Relaxed structures from a DFT study of S at the Σ11 (113)[1-10] symmetric tilt grain boundary in fcc Au

They can include metastable forms and reference structures, such as a clean host or a free molecule. Learned potentials proposed many of the starting structures, and made any amorphous part.

A periodic cell (Au107S), relaxed in r2SCAN:
108
Lattice="12.3734 0 0 0 12.3734 0 0 0 12.3734" pbc="T T T"
Au 4.146 0.001 0.005
Au 2.066 2.056 -0.001
Au 4.109 4.134 0.002
Au 2.051 6.177 0.004
Au 6.181 6.212 0.001
Au 10.305 6.189 0
Au 4.113 8.244 0.001
Au 8.249 8.272 0.006
Au 2.075 10.313 0.001
Au 6.223 10.351 0.015
S 8.649 0.427 0.422
Au 2.067 0 2.062
Au 4.121 2.067 2.072
Au 12.37 2.051 2.057
Au 2.06 4.124 2.069
Au 10.3 4.116 2.053
Au 6.144 4.169 2.066
Au 4.117 6.205 2.073
Au 8.247 6.192 2.065
Au 12.37 6.181 2.068
Au 2.075 8.245 2.071
Au 10.315 8.242 2.071
Au 6.184 8.262 2.064
Au 0.035 10.272 2.066
Au 4.131 10.311 2.062
Au 8.242 10.29 2.08
Au 10.39 12.277 2.144
Au 6.163 12.365 2.081
Au 8.146 2.153 2.152
Au 4.111 0.001 4.141
Au 2.06 2.063 4.129
Au 10.301 2.054 4.122
Au 4.116 4.135 4.14
Au 8.234 4.128 4.138
Au 12.363 4.111 4.118
Au 2.058 6.182 4.13
Au 6.179 6.202 4.137
Au 10.314 6.184 4.125
Au 0.007 8.239 4.139
Au 8.246 8.233 4.143
Au 4.129 8.261 4.141
Au 2.071 10.308 4.134
Au 6.188 10.318 4.138
Au 0.005 12.361 4.13
Au 8.237 12.371 4.15
Au 6.143 2.062 4.172
Au 10.306 10.271 4.165
Au 2.049 0.001 6.178
Au 6.183 -0.001 6.212
Au 10.307 0.002 6.193
Au 4.117 2.067 6.208
Au 8.247 2.058 6.2
Au 12.37 2.063 6.188
Au 2.058 4.123 6.188
Au 6.177 4.133 6.207
Au 10.312 4.123 6.188
Au -0.001 6.18 6.187
Au 4.121 6.197 6.197
Au 8.246 6.175 6.181
Au 10.313 8.245 6.205
Au 2.065 8.252 6.195
Au 6.186 8.261 6.203
Au 0.004 10.309 6.2
Au 4.131 10.318 6.201
Au 8.245 10.317 6.206
Au 0.01 0.001 8.238
Au 4.115 0 8.245
Au 2.076 2.067 8.247
Au 0.006 4.134 8.244
Au 8.242 4.135 8.239
Au 2.067 6.194 8.249
Au 10.311 6.205 8.245
Au 8.241 8.245 8.242
Au 8.251 -0.001 8.278
Au 6.184 2.058 8.265
Au 10.314 2.065 8.25
Au 4.129 4.136 8.26
Au 6.183 6.203 8.262
Au 0.007 8.258 8.255
Au 4.13 8.266 8.261
Au 2.07 10.316 8.26
Au 6.197 10.328 8.28
Au 10.306 10.312 8.258
Au 0.036 2.062 10.271
Au 4.131 2.057 10.312
Au 8.237 2.075 10.298
Au 2.073 4.133 10.307
Au 6.185 4.138 10.315
Au 10.303 4.165 10.271
Au 0.004 6.2 10.305
Au 4.13 6.203 10.316
Au 8.242 6.211 10.31
Au 2.072 8.259 10.315
Au 6.194 8.281 10.326
Au 10.305 8.26 10.311
Au 0.006 10.316 10.313
Au 4.146 10.329 10.328
Au 2.076 12.372 10.312
Au 10.32 12.361 10.295
Au 6.219 0.009 10.351
Au 8.258 10.349 10.351
Au 10.392 2.146 12.28
Au 6.165 2.075 12.365
Au 0.006 4.128 12.362
Au 8.231 4.156 12.365
Au 0.009 8.232 12.372
Au 10.322 10.289 12.368
Au 0.015 12.367 12.368

A periodic cell (Au108S), relaxed in r2SCAN:
109
Lattice="12.3734 0 0 0 12.3734 0 0 0 12.3734" pbc="T T T"
Au 2.088 2.063 0.017
Au 6.194 2.061 0.013
Au 0.006 4.149 0.014
Au 4.147 4.125 0.025
Au 8.119 4.262 0.016
Au 2.068 6.204 0.027
Au 6.157 6.223 0.021
Au 10.313 6.184 0.012
Au 0.003 8.249 0.013
Au 4.161 8.213 0.021
Au 8.251 8.233 0.026
Au 2.195 10.173 0.015
Au 6.17 10.311 0.024
Au 10.314 10.287 0.017
Au 4.122 12.372 0.012
Au 8.228 12.37 0.013
Au 10.009 2.369 0.296
Au 0.302 12.067 0.3
Au 0.005 2.066 2.096
Au 4.149 2.073 2.077
Au 2.051 4.104 2.057
Au 6.163 4.146 2.098
Au 0.015 6.204 2.077
Au 4.12 6.173 2.084
Au 8.23 6.218 2.098
Au 2.088 8.214 2.099
Au 10.301 8.228 2.079
Au 6.199 8.259 2.087
Au 4.154 10.288 2.095
Au 8.266 10.328 2.061
Au 6.173 12.362 2.075
Au 10.305 12.37 2.098
Au 8.129 2.068 2.203
Au 10.31 4.251 2.205
Au 0.005 10.179 2.201
Au 2.193 12.371 2.199
Au 0 0 4.129
Au 10.313 2.06 4.135
Au 4.12 4.131 4.127
Au 2.075 6.172 4.126
Au 6.181 6.195 4.145
Au 4.134 8.239 4.144
Au 8.243 8.259 4.128
Au 6.197 10.303 4.125
Au 2.067 2.075 4.153
Au 6.159 2.071 4.168
Au 0.017 4.123 4.153
Au 8.227 4.148 4.167
Au 10.303 6.218 4.171
Au 0.011 8.215 4.167
Au 2.085 10.288 4.159
Au 10.3 10.312 4.154
Au 4.16 12.363 4.165
Au 8.247 12.362 4.158
Au 10.311 0 6.204
Au 0.003 2.061 6.199
Au 4.157 2.072 6.163
Au 8.246 2.075 6.18
Au 2.086 4.145 6.169
Au 6.197 4.134 6.208
Au 10.297 4.127 6.178
Au 0.011 6.219 6.162
Au 4.133 6.192 6.189
Au 8.239 6.181 6.208
Au 6.178 8.243 6.186
Au 10.303 8.219 6.165
Au 2.073 8.256 6.203
Au 0.016 10.309 6.176
Au 4.115 10.3 6.204
Au 8.227 10.288 6.168
Au 2.069 12.359 6.172
Au 6.154 12.364 6.165
Au 2.191 2.064 8.128
Au -0.001 4.253 8.128
Au 10.308 10.186 8.13
Au 8.117 12.367 8.128
Au 10.312 2.072 8.234
Au 4.151 4.147 8.238
Au 2.083 6.21 8.235
Au 6.195 6.18 8.249
Au 8.225 8.225 8.236
Au 4.117 8.254 8.248
Au 6.157 10.288 8.237
Au 0.011 12.364 8.229
Au 6.166 2.074 8.256
Au 8.264 4.113 8.272
Au 10.298 6.212 8.254
Au 0.015 8.229 8.254
Au 2.051 10.324 8.269
Au 4.145 12.36 8.254
Au 0.292 2.353 10.016
Au 10.018 12.093 10.011
Au 6.192 0.001 10.321
Au 4.12 2.06 10.32
Au 8.224 2.074 10.315
Au 6.168 4.124 10.307
Au 2.189 4.248 10.324
Au 10.303 4.159 10.314
Au 0 6.182 10.32
Au 4.159 6.218 10.313
Au 8.248 6.213 10.307
Au 2.066 8.223 10.305
Au 6.157 8.221 10.311
Au 10.313 8.258 10.322
Au 8.128 10.19 10.321
Au 0.012 10.281 10.315
Au 4.145 10.309 10.307
Au 2.089 12.366 10.315
S 11.346 1.03 11.36

A periodic cell (Au109S), relaxed in r2SCAN with the first 15 atoms held:
110
Lattice="7.2911 4.8364 0 -7.2911 4.8364 0 0 0 27.6438" pbc="T T T"
Au -3.645 2.45 0
Au -0.729 2.45 0
Au 2.187 2.449 0
Au -2.187 7.286 0
Au 0.729 7.286 0
Au -6.562 5.073 1.371
Au -3.646 5.074 1.371
Au -0.729 5.074 1.371
Au 2.187 5.074 1.371
Au 5.104 5.074 1.371
Au -6.562 5.073 26.273
Au -3.646 5.074 26.273
Au -0.729 5.074 26.273
Au 2.187 5.074 26.273
Au 5.104 5.074 26.273
Au -2.187 2.868 2.51
Au 0.728 2.87 2.514
Au 3.647 2.868 2.51
Au -0.731 7.704 2.511
Au 2.188 7.706 2.514
Au -0.726 0.681 3.832
Au -5.105 5.515 3.831
Au -2.188 5.516 3.83
Au 0.729 5.515 3.831
Au 3.642 5.517 3.832
Au -3.643 3.305 5.022
Au -0.733 3.305 5.022
Au 2.19 3.307 5.019
Au -2.188 8.143 5.02
Au 0.726 8.143 5.02
Au 0.738 1.117 6.303
Au 5.103 5.946 6.292
Au -3.642 5.95 6.296
Au -0.734 5.95 6.296
Au 2.177 5.954 6.303
Au 3.648 3.741 7.507
Au -5.103 3.754 7.5
Au -2.188 3.752 7.517
Au 0.726 3.754 7.5
Au -0.733 8.578 7.507
Au -0.729 1.549 8.759
Au 2.189 1.565 8.796
Au -2.188 6.38 8.801
Au 0.726 6.401 8.796
Au 3.644 6.386 8.759
Au 5.103 4.149 9.99
Au -3.651 4.168 9.989
Au -0.725 4.168 9.989
Au 2.184 4.202 9.969
Au 0.731 9.038 9.969
Au -2.188 1.883 11.259
Au 0.69 1.972 11.314
Au -3.751 6.835 11.274
Au -0.626 6.835 11.273
Au 2.225 6.809 11.314
Au 0.769 4.572 12.45
Au -2.189 4.308 12.459
Au -5.146 4.572 12.45
Au 3.654 4.589 12.485
Au 6.551 4.589 12.485
S -2.187 6.607 13.248
Au -0.705 2.288 13.885
Au 2.184 2.388 13.877
Au 3.618 7.124 13.885
Au 0.729 7.224 13.877
Au -2.189 4.543 15.245
Au 3.659 4.527 15.218
Au 6.546 4.527 15.218
Au -5.1 4.582 15.198
Au 0.723 4.582 15.198
Au -2.189 1.916 16.36
Au 0.751 1.945 16.374
Au -3.63 6.773 16.362
Au -0.748 6.773 16.362
Au 2.162 6.781 16.374
Au -3.655 4.132 17.669
Au -0.722 4.132 17.669
Au 2.193 4.137 17.677
Au 5.103 4.117 17.669
Au 0.721 8.974 17.677
Au -0.733 1.511 18.858
Au 2.178 1.51 18.882
Au -2.188 6.338 18.865
Au 0.737 6.347 18.882
Au 3.648 6.348 18.858
Au -5.103 3.712 20.141
Au -2.188 3.711 20.14
Au 0.726 3.712 20.142
Au 3.648 3.708 20.146
Au -0.733 8.544 20.145
Au -3.645 5.921 21.348
Au -0.731 5.921 21.348
Au 5.103 5.919 21.337
Au 0.722 1.085 21.353
Au 2.193 5.921 21.353
Au -3.644 3.285 22.626
Au -0.731 3.285 22.626
Au 2.186 3.285 22.626
Au -2.188 8.121 22.635
Au 0.73 8.121 22.626
Au -0.732 0.665 23.816
Au -5.103 5.502 23.815
Au -2.188 5.501 23.814
Au 0.728 5.502 23.815
Au 3.648 5.501 23.816
Au -2.188 2.864 25.134
Au 0.727 2.863 25.13
Au 3.644 2.864 25.135
Au -0.728 7.701 25.135
Au 2.189 7.699 25.13

A periodic cell (Au109S), relaxed in r2SCAN with the first 15 atoms held:
110
Lattice="7.2911 4.8364 0 -7.2911 4.8364 0 0 0 27.6438" pbc="T T T"
Au -3.645 2.45 0
Au -0.729 2.45 0
Au 2.187 2.449 0
Au -2.187 7.286 0
Au 0.729 7.286 0
Au -6.562 5.073 1.371
Au -3.646 5.074 1.371
Au -0.729 5.074 1.371
Au 2.187 5.074 1.371
Au 5.104 5.074 1.371
Au -6.562 5.073 26.273
Au -3.646 5.074 26.273
Au -0.729 5.074 26.273
Au 2.187 5.074 26.273
Au 5.104 5.074 26.273
Au -2.187 2.866 2.514
Au 0.728 2.865 2.513
Au 3.645 2.863 2.509
Au -0.728 7.701 2.514
Au 2.187 7.702 2.514
Au -0.735 0.669 3.826
Au -5.102 5.508 3.834
Au -2.189 5.508 3.834
Au 0.735 5.505 3.826
Au 3.646 5.506 3.836
Au -3.646 3.294 5.023
Au -0.728 3.293 5.022
Au 2.191 3.291 5.021
Au -2.191 8.127 5.021
Au 0.728 8.13 5.022
Au 0.725 1.095 6.284
Au -3.646 5.93 6.311
Au -0.725 5.932 6.284
Au 2.191 5.934 6.301
Au 5.1 5.934 6.301
Au -5.107 3.735 7.508
Au -2.185 3.735 7.508
Au 0.741 3.73 7.503
Au 3.646 3.708 7.518
Au -0.742 8.566 7.503
Au 2.209 1.54 8.819
Au -0.714 1.551 8.76
Au 3.645 6.345 8.773
Au -2.21 6.376 8.819
Au 0.714 6.387 8.76
Au 2.194 4.142 9.976
Au 5.097 4.142 9.976
Au -3.646 4.16 9.963
Au -0.734 4.183 9.967
Au 0.734 9.019 9.967
Au -2.2 1.96 11.267
Au 0.699 1.983 11.256
Au -0.699 6.819 11.256
Au 2.2 6.796 11.267
S -3.646 6.724 12.144
Au -5.134 4.551 12.434
Au -2.157 4.551 12.434
Au 0.738 4.597 12.436
Au 3.645 4.609 12.409
Au 6.553 4.597 12.436
Au -0.81 2.373 13.813
Au 0.809 7.209 13.813
Au 3.645 7.172 13.838
Au 2.013 2.388 13.937
Au -2.014 7.225 13.937
Au -5.089 4.576 15.21
Au -2.203 4.576 15.21
Au 0.701 4.608 15.198
Au 3.645 4.558 15.182
Au 6.589 4.608 15.198
Au -2.2 1.946 16.361
Au 0.706 1.961 16.385
Au -3.646 6.794 16.378
Au -0.706 6.798 16.385
Au 2.199 6.783 16.361
Au -3.646 4.156 17.675
Au -0.736 4.16 17.681
Au 2.184 4.154 17.659
Au 5.106 4.154 17.659
Au 0.735 8.997 17.681
Au -0.735 1.533 18.863
Au 2.187 1.535 18.879
Au -2.188 6.372 18.879
Au 0.734 6.369 18.863
Au 3.645 6.364 18.864
Au -5.1 3.728 20.146
Au -2.192 3.728 20.146
Au 0.732 3.729 20.141
Au 3.645 3.732 20.137
Au -0.733 8.565 20.141
Au 0.726 1.1 21.349
Au -0.727 5.936 21.349
Au 2.187 5.937 21.345
Au 5.103 5.937 21.345
Au -3.646 5.938 21.353
Au -3.646 3.294 22.633
Au -0.728 3.296 22.624
Au 2.189 3.295 22.629
Au -2.19 8.132 22.629
Au 0.727 8.132 22.624
Au -0.732 0.673 23.816
Au -5.105 5.507 23.816
Au -2.187 5.508 23.816
Au 0.731 5.509 23.816
Au 3.645 5.505 23.814
Au -2.187 2.867 25.132
Au 0.73 2.865 25.13
Au 3.645 2.866 25.137
Au -0.731 7.701 25.13
Au 2.186 7.703 25.132

A periodic cell (Au109S), relaxed in r2SCAN with the first 15 atoms held:
110
Lattice="7.2911 4.8364 0 -7.2911 4.8364 0 0 0 27.6438" pbc="T T T"
Au -3.645 2.45 0
Au -0.729 2.45 0
Au 2.187 2.449 0
Au -2.187 7.286 0
Au 0.729 7.286 0
Au -6.562 5.073 1.371
Au -3.646 5.074 1.371
Au -0.729 5.074 1.371
Au 2.187 5.074 1.371
Au 5.104 5.074 1.371
Au -6.562 5.073 26.273
Au -3.646 5.074 26.273
Au -0.729 5.074 26.273
Au 2.187 5.074 26.273
Au 5.104 5.074 26.273
Au -2.187 2.87 2.506
Au 0.734 2.87 2.515
Au 3.651 2.87 2.506
Au -0.734 7.706 2.506
Au 2.183 7.706 2.515
Au -0.729 0.682 3.831
Au -5.093 5.528 3.824
Au -2.188 5.531 3.843
Au 0.718 5.528 3.824
Au 3.645 5.518 3.831
Au -3.64 3.314 5.005
Au -0.735 3.314 5.005
Au 2.182 3.322 5.011
Au -2.187 8.152 5.036
Au 0.734 8.159 5.01
Au 0.752 1.151 6.287
Au -3.634 5.946 6.326
Au -0.741 5.945 6.325
Au 2.164 5.987 6.287
Au 5.104 5.956 6.295
Au -0.602 8.595 7.45
Au -5.057 3.725 7.527
Au -2.188 3.69 7.525
Au 0.682 3.725 7.527
Au 3.518 3.759 7.45
Au -0.731 1.495 8.821
Au 2.169 1.464 8.816
Au 0.747 6.301 8.816
Au 3.647 6.332 8.821
Au -2.188 6.167 8.876
S 5.104 3.748 9.376
Au 2.185 4.06 10.028
Au 0.732 8.896 10.028
Au -3.658 4.047 10.051
Au -0.716 4.048 10.05
Au -2.187 1.844 11.327
Au 0.716 1.836 11.33
Au 2.201 6.673 11.331
Au -3.67 6.687 11.382
Au -0.704 6.688 11.381
Au 3.665 4.483 12.441
Au 6.544 4.484 12.442
Au -5.128 4.462 12.493
Au -2.187 4.505 12.495
Au 0.754 4.461 12.492
Au -0.737 2.278 13.84
Au 3.655 7.115 13.84
Au -2.187 7.155 13.846
Au 2.182 2.278 13.861
Au 0.736 7.115 13.861
Au -5.1 4.509 15.225
Au -2.187 4.517 15.224
Au 0.726 4.509 15.225
Au 3.651 4.516 15.206
Au 6.558 4.516 15.207
Au -2.187 1.894 16.361
Au 0.727 1.888 16.354
Au -3.642 6.732 16.361
Au -0.732 6.732 16.361
Au 2.19 6.724 16.354
Au -3.646 4.099 17.678
Au -0.728 4.099 17.678
Au 2.191 4.097 17.671
Au 5.104 4.102 17.673
Au 0.726 8.933 17.671
Au -0.727 1.485 18.863
Au 2.187 1.482 18.862
Au -2.187 6.32 18.865
Au 0.731 6.319 18.862
Au 3.644 6.321 18.863
Au -5.107 3.69 20.145
Au -2.187 3.689 20.145
Au 0.733 3.69 20.145
Au 3.648 3.688 20.141
Au -0.731 8.524 20.141
Au 0.728 1.066 21.347
Au -3.646 5.904 21.347
Au -0.728 5.903 21.347
Au 2.189 5.902 21.347
Au 5.104 5.904 21.346
Au -3.646 3.271 22.627
Au -0.728 3.271 22.627
Au 2.19 3.27 22.627
Au -2.187 8.108 22.628
Au 0.727 8.107 22.627
Au -0.731 0.655 23.815
Au -5.104 5.492 23.815
Au -2.187 5.495 23.814
Au 0.73 5.492 23.815
Au 3.647 5.491 23.815
Au -2.187 2.859 25.132
Au 0.727 2.858 25.132
Au 3.645 2.859 25.134
Au -0.729 7.695 25.134
Au 2.189 7.695 25.132

A periodic cell (Au110S), relaxed in r2SCAN with the first 15 atoms held:
111
Lattice="7.2911 4.8364 0 -7.2911 4.8364 0 0 0 27.6438" pbc="T T T"
Au -3.645 2.45 0
Au -0.729 2.45 0
Au 2.187 2.449 0
Au -2.187 7.286 0
Au 0.729 7.286 0
Au -6.562 5.073 1.371
Au -3.646 5.074 1.371
Au -0.729 5.074 1.371
Au 2.187 5.074 1.371
Au 5.104 5.074 1.371
Au -6.562 5.073 26.273
Au -3.646 5.074 26.273
Au -0.729 5.074 26.273
Au 2.187 5.074 26.273
Au 5.104 5.074 26.273
Au -2.187 2.869 2.494
Au 0.729 2.871 2.498
Au 3.645 2.869 2.494
Au -0.729 7.706 2.495
Au 2.187 7.706 2.495
Au -0.727 0.687 3.812
Au -5.106 5.523 3.812
Au -2.187 5.523 3.812
Au 0.729 5.523 3.809
Au 3.645 5.523 3.812
Au -3.645 3.317 4.984
Au -0.732 3.317 4.989
Au 2.189 3.317 4.989
Au 0.729 8.149 4.99
Au -2.188 8.154 4.984
Au 0.729 1.131 6.259
Au -3.64 5.966 6.256
Au -0.728 5.964 6.262
Au 2.185 5.964 6.262
Au 5.098 5.965 6.256
Au -5.103 3.764 7.453
Au -2.189 3.769 7.46
Au 0.728 3.763 7.457
Au 3.645 3.769 7.46
Au -0.731 8.601 7.453
Au -0.756 1.573 8.705
Au 2.212 1.573 8.705
Au -2.185 6.417 8.736
Au 0.728 6.406 8.725
Au 3.641 6.417 8.737
Au -3.627 4.2 9.909
Au -0.74 4.214 9.927
Au 2.197 4.214 9.927
Au 5.083 4.2 9.909
Au 0.728 9.041 9.896
Au 0.728 2.044 11.098
Au -0.716 6.811 11.22
Au 2.172 6.811 11.22
Au -2.156 2.058 11.263
Au -3.679 6.894 11.263
Au -5.028 4.539 12.295
Au 6.485 4.539 12.294
Au 0.728 4.599 12.4
Au -2.241 4.754 12.41
Au 3.697 4.753 12.41
S 0.727 0.965 13.843
Au -0.974 2.768 13.814
Au 2.43 2.768 13.814
Au 0.728 7.083 13.831
Au -2.074 7.266 13.828
Au 3.53 7.265 13.828
Au 0.728 4.58 15.25
Au -2.237 4.747 15.24
Au 3.694 4.746 15.24
Au -5.025 4.517 15.363
Au 6.482 4.517 15.364
Au -2.153 2.048 16.377
Au -0.715 6.794 16.438
Au 2.172 6.794 16.438
Au -3.682 6.884 16.377
Au 0.728 2.024 16.558
Au -3.622 4.188 17.745
Au -0.74 4.2 17.72
Au 2.196 4.2 17.72
Au 5.079 4.187 17.745
Au 0.729 9.027 17.756
Au -0.758 1.561 18.943
Au 2.215 1.562 18.943
Au -2.186 6.404 18.913
Au 0.729 6.394 18.928
Au 3.643 6.404 18.913
Au -5.103 3.752 20.195
Au -2.187 3.76 20.19
Au 0.728 3.753 20.192
Au 3.644 3.76 20.19
Au -0.73 8.588 20.195
Au 0.729 1.123 21.387
Au -3.642 5.956 21.392
Au -0.728 5.956 21.386
Au 2.186 5.955 21.386
Au 5.099 5.956 21.391
Au -3.647 3.31 22.662
Au -0.733 3.31 22.659
Au 2.191 3.31 22.659
Au -2.186 8.147 22.662
Au 0.729 8.144 22.66
Au -0.726 0.682 23.834
Au -5.107 5.519 23.834
Au -2.187 5.521 23.834
Au 0.729 5.519 23.835
Au 3.645 5.52 23.834
Au 0.729 2.871 25.149
Au -2.186 2.866 25.15
Au 3.644 2.865 25.15
Au -0.729 7.705 25.151
Au 2.187 7.705 25.151

A periodic cell (Au110S), relaxed in r2SCAN with the first 15 atoms held:
111
Lattice="7.2911 4.8364 0 -7.2911 4.8364 0 0 0 27.6438" pbc="T T T"
Au -3.645 2.45 0
Au -0.729 2.45 0
Au 2.187 2.449 0
Au -2.187 7.286 0
Au 0.729 7.286 0
Au -6.562 5.073 1.371
Au -3.646 5.074 1.371
Au -0.729 5.074 1.371
Au 2.187 5.074 1.371
Au 5.104 5.074 1.371
Au -6.562 5.073 26.273
Au -3.646 5.074 26.273
Au -0.729 5.074 26.273
Au 2.187 5.074 26.273
Au 5.104 5.074 26.273
Au -2.189 2.869 2.494
Au 0.73 2.868 2.497
Au 3.645 2.868 2.497
Au -0.728 7.706 2.495
Au 2.187 7.704 2.498
Au -0.73 0.687 3.815
Au -5.104 5.522 3.811
Au -2.187 5.523 3.815
Au 0.73 5.522 3.814
Au 3.645 5.522 3.814
Au -3.644 3.316 4.988
Au -0.728 3.314 4.987
Au 2.188 3.319 4.99
Au -2.187 8.151 4.987
Au 0.728 8.152 4.988
Au 0.737 1.131 6.263
Au -3.652 5.967 6.263
Au -0.726 5.963 6.265
Au 2.188 5.967 6.27
Au 5.102 5.963 6.265
Au -2.193 3.762 7.449
Au -0.722 8.598 7.449
Au -5.103 3.754 7.455
Au 0.739 3.766 7.462
Au 3.636 3.766 7.463
Au -0.711 1.584 8.718
Au -2.204 6.42 8.718
Au 0.728 6.395 8.743
Au 3.649 6.395 8.744
Au 2.188 1.574 8.751
Au -3.66 4.186 9.905
Au -0.764 4.221 9.875
Au 5.141 4.221 9.875
Au 0.745 9.022 9.905
Au 2.188 4.161 9.981
Au -2.113 2.092 11.216
Au 2.188 6.696 11.219
Au -0.801 6.928 11.216
Au 0.751 1.993 11.261
Au -3.666 6.83 11.26
Au 0.405 4.697 12.314
Au 3.972 4.697 12.313
Au -5.103 4.347 12.367
Au -2.33 4.64 12.438
Au 6.707 4.639 12.438
Au 2.19 1.773 13.822
Au -0.768 2.346 13.829
S 2.189 4.114 13.824
Au -2.144 7.183 13.829
Au 0.694 7.208 13.831
Au 3.684 7.208 13.831
Au -2.325 4.636 15.217
Au 6.705 4.635 15.217
Au -5.101 4.355 15.288
Au 0.408 4.688 15.342
Au 3.972 4.689 15.341
Au 0.756 1.986 16.388
Au -2.114 2.085 16.439
Au 2.19 6.697 16.435
Au -3.668 6.823 16.388
Au -0.798 6.921 16.439
Au -3.657 4.18 17.748
Au 2.189 4.156 17.665
Au 0.745 9.016 17.748
Au -0.763 4.213 17.777
Au 5.142 4.213 17.777
Au -0.709 1.577 18.932
Au 2.189 1.567 18.897
Au -2.203 6.414 18.933
Au 0.729 6.389 18.908
Au 3.65 6.389 18.908
Au -5.102 3.75 20.197
Au -2.192 3.755 20.201
Au 0.742 3.76 20.185
Au 3.636 3.76 20.185
Au -0.721 8.591 20.201
Au 0.737 1.125 21.383
Au -3.651 5.962 21.383
Au -0.724 5.957 21.385
Au 2.189 5.961 21.378
Au 5.101 5.957 21.385
Au -3.643 3.312 22.66
Au -0.725 3.31 22.659
Au 2.188 3.314 22.658
Au -2.189 8.146 22.658
Au 0.729 8.149 22.66
Au -0.729 0.683 23.83
Au -5.103 5.519 23.834
Au -2.186 5.519 23.83
Au 0.732 5.519 23.834
Au 3.645 5.519 23.834
Au 0.729 2.867 25.148
Au 3.646 2.868 25.149
Au 2.188 7.703 25.149
Au -2.189 2.868 25.151
Au -0.727 7.704 25.151

A periodic cell (Au109S), relaxed in r2SCAN with the first 15 atoms held:
110
Lattice="7.2911 4.8364 0 -7.2911 4.8364 0 0 0 27.6438" pbc="T T T"
Au -3.645 2.45 0
Au -0.729 2.45 0
Au 2.187 2.449 0
Au -2.187 7.286 0
Au 0.729 7.286 0
Au -6.562 5.073 1.371
Au -3.646 5.074 1.371
Au -0.729 5.074 1.371
Au 2.187 5.074 1.371
Au 5.104 5.074 1.371
Au -6.562 5.073 26.273
Au -3.646 5.074 26.273
Au -0.729 5.074 26.273
Au 2.187 5.074 26.273
Au 5.104 5.074 26.273
Au -2.188 2.864 2.512
Au 0.73 2.864 2.512
Au 3.646 2.863 2.514
Au -0.729 7.695 2.512
Au 2.187 7.699 2.514
Au -0.729 0.666 3.828
Au -5.102 5.499 3.833
Au -2.187 5.505 3.837
Au 0.728 5.505 3.837
Au 3.644 5.499 3.833
Au -3.644 3.285 5.021
Au -0.729 3.288 5.024
Au 2.185 3.285 5.021
Au -2.181 8.124 5.027
Au 0.722 8.124 5.027
Au 0.729 1.091 6.295
Au -3.638 5.923 6.303
Au -0.729 5.92 6.315
Au 2.18 5.923 6.303
Au 5.104 5.927 6.295
Au -5.102 3.71 7.497
Au -2.185 3.71 7.518
Au 0.726 3.711 7.518
Au 3.643 3.71 7.497
Au -0.729 8.557 7.524
Au -0.729 1.497 8.788
Au 2.209 1.497 8.769
Au 3.623 6.333 8.769
Au -2.17 6.353 8.804
Au 0.712 6.353 8.804
Au -3.645 4.138 9.977
Au -0.729 4.096 9.998
Au 2.186 4.137 9.978
Au 5.113 4.14 10.007
Au 0.72 8.977 10.007
Au -2.305 1.962 11.255
Au 0.846 1.962 11.255
Au -3.582 6.81 11.312
Au 2.123 6.811 11.312
Au -0.73 6.862 11.333
Au -5.063 4.593 12.447
Au 3.607 4.593 12.447
Au -2.172 4.6 12.452
Au 0.715 4.6 12.452
S -0.729 0.551 12.668
Au -2.174 7.211 13.819
Au 0.716 7.211 13.819
Au 2.245 2.42 13.854
Au 3.587 7.256 13.854
Au -0.73 2.628 13.982
Au 6.562 4.564 15.104
Au -5.119 4.629 15.192
Au -2.22 4.641 15.238
Au 0.762 4.641 15.238
Au 3.66 4.629 15.193
Au -2.192 1.97 16.383
Au 0.733 1.97 16.382
Au -3.649 6.836 16.366
Au -0.729 6.836 16.353
Au 2.19 6.836 16.366
Au 5.116 4.186 17.64
Au 0.717 9.022 17.64
Au -3.653 4.185 17.684
Au -0.729 4.182 17.679
Au 2.194 4.185 17.684
Au -0.729 1.555 18.87
Au 2.185 1.556 18.876
Au -2.188 6.393 18.857
Au 0.729 6.393 18.857
Au 3.647 6.392 18.877
Au -5.114 3.748 20.133
Au -2.188 3.748 20.148
Au 0.729 3.748 20.148
Au 3.656 3.748 20.133
Au -0.729 8.583 20.128
Au -3.645 5.95 21.346
Au -0.729 5.956 21.34
Au 2.186 5.95 21.346
Au 0.727 1.113 21.351
Au 5.106 5.949 21.351
Au -3.648 3.305 22.625
Au -0.729 3.307 22.634
Au 2.189 3.305 22.625
Au -2.187 8.141 22.623
Au 0.728 8.141 22.623
Au -0.729 0.678 23.814
Au -5.103 5.517 23.814
Au -2.187 5.516 23.813
Au 0.729 5.516 23.813
Au 3.645 5.517 23.814
Au -2.187 2.867 25.133
Au 0.729 2.867 25.133
Au 3.648 2.868 25.131
Au -0.729 7.704 25.134
Au 2.185 7.704 25.131
